- BaCd₂Ge₂ (barium cadmium germanide) in I4/mmm, n-type carriers: r2SCAN+SOC (remark: The undoped crystal's own electrons and holes change the coefficient by 10 μV/K or more up to 10²¹ per cm³ at 300 K, up to 10²¹ at 600 K and up to 10²¹ at 900 K, and the second set's often at heavier doping and lower temperature too. Those values, of which some even have their sign reversed, hang on the overlap, and on giving electrons and holes the same relaxation time. r2SCAN can close a real gap) Seebeck coefficient at 600 K (doping 1e+18 per cm³) -2 μV/K, Seebeck coefficient at 600 K (doping 1e+19 per cm³) -2 μV/K, Seebeck coefficient at 600 K (doping 1e+20 per cm³) -4 μV/K, Seebeck coefficient at 600 K (doping 1e+21 per cm³) -26 μV/K
- AgGa(SO₄)₂ in C2/m, n-type carriers: HSE06+SOC Seebeck coefficient at 600 K (doping 1e+18 per cm³) -490 μV/K, Seebeck coefficient at 600 K (doping 1e+19 per cm³) -295 μV/K, Seebeck coefficient at 600 K (doping 1e+20 per cm³) -122 μV/K
- Ga₃AsSe₃ in Cm, holes: r2SCAN+SOC (remark: The undoped crystal's own electrons and holes change the coefficient by 10 μV/K or more up to 10¹⁸ per cm³ at 900 K, and the second set's often at heavier doping and lower temperature too. Those values hang on the gap, and on giving electrons and holes the same relaxation time. r2SCAN usually makes a gap too narrow. HSE06 gives these bands a gap of 1.31 eV) Seebeck coefficient at 600 K (doping 1e+18 per cm³) 653 μV/K, Seebeck coefficient at 600 K (doping 1e+19 per cm³) 456 μV/K, Seebeck coefficient at 600 K (doping 1e+20 per cm³) 258 μV/K, Seebeck coefficient at 600 K (doping 1e+21 per cm³) 67 μV/K
- CuCoPtS₄ (copper cobalt platinum sulfide) in Imma, n-type carriers: r2SCAN+SOC (remark: The undoped crystal's own electrons and holes change the coefficient by 10 μV/K or more up to 10¹⁸ per cm³ at 600 K and up to 10¹⁹ at 900 K, and the second set's often at heavier doping and lower temperature too. Those values hang on the gap, and on giving electrons and holes the same relaxation time. r2SCAN usually makes a gap too narrow. HSE06 gives these bands a gap of 1.16 eV) Seebeck coefficient at 600 K (doping 1e+18 per cm³) -609 μV/K, Seebeck coefficient at 600 K (doping 1e+19 per cm³) -509 μV/K, Seebeck coefficient at 600 K (doping 1e+20 per cm³) -317 μV/K, Seebeck coefficient at 600 K (doping 1e+21 per cm³) -151 μV/K
- SrBe3O4 in P-62c, electrons: HSE06+SOC Seebeck coefficient at 600 K (doping 1e+18 per cm³) -492 μV/K, Seebeck coefficient at 600 K (doping 1e+19 per cm³) -297 μV/K, Seebeck coefficient at 600 K (doping 1e+20 per cm³) -124 μV/K
- spinel CdSc₂S₄, n-type carriers: r2SCAN+SOC Seebeck coefficient at 600 K (doping 1e+18 per cm³) -438 μV/K, Seebeck coefficient at 600 K (doping 1e+19 per cm³) -246 μV/K, Seebeck coefficient at 600 K (doping 1e+20 per cm³) -93 μV/K
- Ba₃HfTi₂O₉ (barium hafnium titanium oxide) in P3̄m1, holes: r2SCAN+SOC Seebeck coefficient at 600 K (doping 1e+18 per cm³) 815 μV/K, Seebeck coefficient at 600 K (doping 1e+19 per cm³) 617 μV/K, Seebeck coefficient at 600 K (doping 1e+20 per cm³) 419 μV/K, Seebeck coefficient at 600 K (doping 1e+21 per cm³) 222 μV/K
- Zn₃Al₂Se₆ (zinc aluminum selenide) in R3, holes: r2SCAN+SOC Seebeck coefficient at 600 K (doping 1e+18 per cm³) 655 μV/K, Seebeck coefficient at 600 K (doping 1e+19 per cm³) 457 μV/K, Seebeck coefficient at 600 K (doping 1e+20 per cm³) 264 μV/K, Seebeck coefficient at 600 K (doping 1e+21 per cm³) 104 μV/K
- Sr₃BiAs (strontium bismuth arsenide) in Pmmn, holes: HSE06+SOC Seebeck coefficient at 600 K (doping 1e+18 per cm³) 556 μV/K, Seebeck coefficient at 600 K (doping 1e+19 per cm³) 359 μV/K, Seebeck coefficient at 600 K (doping 1e+20 per cm³) 172 μV/K, Seebeck coefficient at 600 K (doping 1e+21 per cm³) 82 μV/K
- CuBeGaSe₃ (copper beryllium gallium selenide) in Cm, n-type carriers: HSE06+SOC Seebeck coefficient at 600 K (doping 1e+18 per cm³) -428 μV/K, Seebeck coefficient at 600 K (doping 1e+19 per cm³) -251 μV/K, Seebeck coefficient at 600 K (doping 1e+20 per cm³) -133 μV/K
- Li(NH3)I in Cmc21, holes: r2SCAN+SOC Seebeck coefficient at 600 K (doping 1e+18 per cm³) 723 μV/K, Seebeck coefficient at 600 K (doping 1e+19 per cm³) 525 μV/K, Seebeck coefficient at 600 K (doping 1e+20 per cm³) 329 μV/K, Seebeck coefficient at 600 K (doping 1e+21 per cm³) 151 μV/K
- Ca₂GeO₄ in Pnma, holes: r2SCAN+SOC (remark: The holes are so heavy that they may hop rather than move in bands, which the calculation assumes) Seebeck coefficient at 600 K (doping 1e+18 per cm³) 788 μV/K, Seebeck coefficient at 600 K (doping 1e+19 per cm³) 589 μV/K, Seebeck coefficient at 600 K (doping 1e+20 per cm³) 391 μV/K, Seebeck coefficient at 600 K (doping 1e+21 per cm³) 195 μV/K
- SrSnO₃ (strontium tin oxide) in R3̄c, n-type carriers: r2SCAN+SOC Seebeck coefficient at 600 K (doping 1e+18 per cm³) -446 μV/K, Seebeck coefficient at 600 K (doping 1e+19 per cm³) -252 μV/K, Seebeck coefficient at 600 K (doping 1e+20 per cm³) -92 μV/K
- AgO in I41/a, electrons: HSE06+SOC Seebeck coefficient at 600 K (doping 1e+18 per cm³) -681 μV/K, Seebeck coefficient at 600 K (doping 1e+19 per cm³) -488 μV/K, Seebeck coefficient at 600 K (doping 1e+20 per cm³) -291 μV/K, Seebeck coefficient at 600 K (doping 1e+21 per cm³) -108 μV/K
- Al₂SeS₂ in I4₁md, n-type carriers: r2SCAN+SOC Seebeck coefficient at 600 K (doping 1e+18 per cm³) -465 μV/K, Seebeck coefficient at 600 K (doping 1e+19 per cm³) -271 μV/K, Seebeck coefficient at 600 K (doping 1e+20 per cm³) -107 μV/K
- Ba4SrSn5O15 in P4/mmm, holes: r2SCAN+SOC Seebeck coefficient at 600 K (doping 1e+18 per cm³) 790 μV/K, Seebeck coefficient at 600 K (doping 1e+19 per cm³) 592 μV/K, Seebeck coefficient at 600 K (doping 1e+20 per cm³) 395 μV/K, Seebeck coefficient at 600 K (doping 1e+21 per cm³) 206 μV/K
- BaSn₂O₃ (barium tin oxide) in C2/c, holes: HSE06+SOC Seebeck coefficient at 600 K (doping 1e+18 per cm³) 617 μV/K, Seebeck coefficient at 600 K (doping 1e+19 per cm³) 418 μV/K, Seebeck coefficient at 600 K (doping 1e+20 per cm³) 223 μV/K, Seebeck coefficient at 600 K (doping 1e+21 per cm³) 63 μV/K
- Ba₂TiOF₆ in Cc, holes: HSE06+SOC Seebeck coefficient at 600 K (doping 1e+18 per cm³) 753 μV/K, Seebeck coefficient at 600 K (doping 1e+19 per cm³) 555 μV/K, Seebeck coefficient at 600 K (doping 1e+20 per cm³) 356 μV/K, Seebeck coefficient at 600 K (doping 1e+21 per cm³) 158 μV/K
- NaScGe₂O₆ pyroxene, holes: HSE06+SOC Seebeck coefficient at 600 K (doping 1e+18 per cm³) 783 μV/K, Seebeck coefficient at 600 K (doping 1e+19 per cm³) 585 μV/K, Seebeck coefficient at 600 K (doping 1e+20 per cm³) 388 μV/K, Seebeck coefficient at 600 K (doping 1e+21 per cm³) 201 μV/K
- ordered Hg₀.₅Zn₀.₅Se in Pmn2₁, n-type carriers: HSE06+SOC Seebeck coefficient at 600 K (doping 1e+18 per cm³) -269 μV/K, Seebeck coefficient at 600 K (doping 1e+19 per cm³) -111 μV/K
- Tl₂HgSnTe₄ (thallium mercury tin telluride) in I4̄2m, n-type carriers: r2SCAN+SOC (remark: The undoped crystal's own electrons and holes change the coefficient by 10 μV/K or more up to 10¹⁸ per cm³ at 300 K, up to 10¹⁹ at 600 K and up to 10¹⁹ at 900 K, and the second set's often at heavier doping and lower temperature too. Those values hang on the gap, and on giving electrons and holes the same relaxation time. r2SCAN usually makes a gap too narrow. HSE06 gives these bands a gap of 0.38 eV) Seebeck coefficient at 600 K (doping 1e+18 per cm³) -178 μV/K, Seebeck coefficient at 600 K (doping 1e+19 per cm³) -236 μV/K, Seebeck coefficient at 600 K (doping 1e+20 per cm³) -123 μV/K, Seebeck coefficient at 600 K (doping 1e+21 per cm³) -63 μV/K
- dolomite-type SrSn(BO₃)₂, holes: r2SCAN+SOC Seebeck coefficient at 600 K (doping 1e+18 per cm³) 831 μV/K, Seebeck coefficient at 600 K (doping 1e+19 per cm³) 633 μV/K, Seebeck coefficient at 600 K (doping 1e+20 per cm³) 435 μV/K, Seebeck coefficient at 600 K (doping 1e+21 per cm³) 240 μV/K
- BaPd(SO₄)₂ in C2/m, holes: HSE06+SOC (remark: The holes are so heavy that they may hop rather than move in bands, which the calculation assumes) Seebeck coefficient at 600 K (doping 1e+18 per cm³) 784 μV/K, Seebeck coefficient at 600 K (doping 1e+19 per cm³) 586 μV/K, Seebeck coefficient at 600 K (doping 1e+20 per cm³) 387 μV/K, Seebeck coefficient at 600 K (doping 1e+21 per cm³) 181 μV/K
- Zn₂InSbO₆ in R3, holes: r2SCAN+SOC Seebeck coefficient at 600 K (doping 1e+18 per cm³) 843 μV/K, Seebeck coefficient at 600 K (doping 1e+19 per cm³) 645 μV/K, Seebeck coefficient at 600 K (doping 1e+20 per cm³) 447 μV/K, Seebeck coefficient at 600 K (doping 1e+21 per cm³) 251 μV/K
- β-Zr₂O(PO₄)₂, n-type carriers: HSE06+SOC Seebeck coefficient at 600 K (doping 1e+18 per cm³) -750 μV/K, Seebeck coefficient at 600 K (doping 1e+19 per cm³) -551 μV/K, Seebeck coefficient at 600 K (doping 1e+20 per cm³) -353 μV/K, Seebeck coefficient at 600 K (doping 1e+21 per cm³) -153 μV/K
- BeSiAsP in Cc, n-type carriers: r2SCAN+SOC Seebeck coefficient at 600 K (doping 1e+18 per cm³) -590 μV/K, Seebeck coefficient at 600 K (doping 1e+19 per cm³) -392 μV/K, Seebeck coefficient at 600 K (doping 1e+20 per cm³) -203 μV/K, Seebeck coefficient at 600 K (doping 1e+21 per cm³) -71 μV/K
- AgAlSiTe₄ in I4̄, n-type carriers: r2SCAN+SOC Seebeck coefficient at 600 K (doping 1e+18 per cm³) -496 μV/K, Seebeck coefficient at 600 K (doping 1e+19 per cm³) -300 μV/K, Seebeck coefficient at 600 K (doping 1e+20 per cm³) -129 μV/K, Seebeck coefficient at 600 K (doping 1e+21 per cm³) -58 μV/K
- BaSrCaSeO₆ in F4̄3m, n-type carriers: r2SCAN+SOC Seebeck coefficient at 600 K (doping 1e+18 per cm³) -515 μV/K, Seebeck coefficient at 600 K (doping 1e+19 per cm³) -320 μV/K, Seebeck coefficient at 600 K (doping 1e+20 per cm³) -151 μV/K, Seebeck coefficient at 600 K (doping 1e+21 per cm³) -90 μV/K
- CaAgGaF6 in P-31c, electrons: HSE06+SOC Seebeck coefficient at 600 K (doping 1e+18 per cm³) -504 μV/K, Seebeck coefficient at 600 K (doping 1e+19 per cm³) -307 μV/K, Seebeck coefficient at 600 K (doping 1e+20 per cm³) -132 μV/K
- layered perovskite Sr₂Nb₂O₇ in Cmc2₁, holes: r2SCAN+SOC Seebeck coefficient at 600 K (doping 1e+18 per cm³) 769 μV/K, Seebeck coefficient at 600 K (doping 1e+19 per cm³) 571 μV/K, Seebeck coefficient at 600 K (doping 1e+20 per cm³) 373 μV/K, Seebeck coefficient at 600 K (doping 1e+21 per cm³) 182 μV/K
- Zn₃Al₂S₆ (zinc aluminum sulfide) in R3, holes: r2SCAN+SOC Seebeck coefficient at 600 K (doping 1e+18 per cm³) 694 μV/K, Seebeck coefficient at 600 K (doping 1e+19 per cm³) 495 μV/K, Seebeck coefficient at 600 K (doping 1e+20 per cm³) 298 μV/K, Seebeck coefficient at 600 K (doping 1e+21 per cm³) 116 μV/K
- Hg₃Se₂S in Cc, n-type carriers: HSE06+SOC Seebeck coefficient at 600 K (doping 1e+18 per cm³) -67 μV/K, Seebeck coefficient at 600 K (doping 1e+19 per cm³) -70 μV/K